Calculated properties

| Crystal | System | Method | Remark | log10 of the ratio of the uptake rate on Ru(0001) to that on SiO2 at 250 °C | log10 of the ratio of the uptake rate on Ru(0001) to that on SiO2 at 350 °C |
|---|---|---|---|---|---|
| clean Ru(0001) compared with amorphous SiO2 with an OH density of 4.1 nm⁻² | initial uptake of (2,4-dimethylpentadienyl)(ethylcyclopentadienyl)ruthenium after the inhibitor acetylacetone (enol) (100 Pa; a full layer wherever it stays), precursor at 10 Pa | transition-state theory on optB88-vdW//r²SCAN+rVV10 (no better than guessing on published processes) | r2SCAN+rVV10 missed its lab check on sticking probabilities; first steps on ideal surfaces, not a film's selectivity; one patch of a glass that a learned potential made; the slab has a lower form; this approach missed its lab check on selectivity; uptake on Ru(0001) may be too high; uptake on SiO2 is rough | -4.5 | -4.7 |